Computed values

LAK on r2SCAN geometries predicts that a Ga atom (bonded to 5 O; 3.56 Å from the defect) at an O vacancy holding one H (charge -1; as H on metal; the missing O was bonded to 2 Ga and 1 Zn; nearest metals Ga at 1.4 Å, Zn at 1.8 Å, Ga at 2.2 Å, Ga at 3.1 Å and Ga at 3.2 Å) in amorphous oxide of Ga and Zn in the atomic ratio 2:1 (remark: such values missed their lab check; a learned potential made the glass; metals trap two of the electrons) has a gallium-71 quadrupolar coupling C_Q of 14.7 MHz.

r²SCAN predicts that a Ga atom (bonded to 4 O at 1.82 to 1.87 Å) (the lower in coupling of 2 such) in amorphous Ga-Zn oxide (Ga:Zn = 5:1) (defect-free, quenched sample 7) (remark: such values missed their lab check; a learned potential made the glass) has a gallium-71 quadrupolar coupling C_Q of -10.8 MHz and a quadrupolar asymmetry parameter ηQ of 0.81.